Simulation summary

[r²SCAN+rVV10] Hf3Al3C5 (0001) on a bcc W (110) substrate, fit 2: work of separation W_sep = 3.49 J/m2, minimum distance across the interface d_min = 2.59 angstrom, interfacial contact potential = -2.11 eV
[r2SCAN] NaCa4B3N6 (Im-3m, no. 229), (2 1 1) slab: ionization potential (IP) = 4.50 eV